Simulation summary

Task: estimate the optB88-vdW result for ReMoO6 (P4212) (-3% biaxial strain in the (100) plane).
Answer: electronic DOS in a window of about ±0.4 eV centered on the Fermi energy 0.150 states/eV per atom

Task: estimate the r²SCAN result for Th$_2$Co$_{17}$ (No. 166).
Answer: electronic DOS in a window of about ±0.4 eV centered on the Fermi energy 0.971 states/eV per atom, spin polarization near the Fermi level -66.14 % and maximum local spin moment 1.877 μB

Q: What does r²SCAN give for TiSn3Se8 (Cmmm) (at 1 GPa) (remark: doubtful: the cells may differ in a second way, such as a distortion that only some of them made, so their differences needn't come from the stated change)?
A: The electronic DOS in a window of about ±0.4 eV centered on the Fermi energy is 0.386 states/eV per atom.

Q: What does r²SCAN give for ordered Pd$_2$Ge$_{0.75}$Si$_{0.25}$ (No. 25) (at 4 GPa)?
A: The electronic DOS in a window of about ±0.4 eV centered on the Fermi energy is 0.416 states/eV per atom.